Simulation summary

A Zn atom (bonded to 4 O at 1.88 to 2.05 Å) in low-density amorphous structure of InGaZnO4 at 5.24 grams per cubic centimetre (quenched structure 2, no defects) was studied in HSE06 on r2SCAN geometries (remark: such values missed their lab check; a learned potential made the glass), where its C_Q(⁶⁷Zn) equals -28.1 MHz.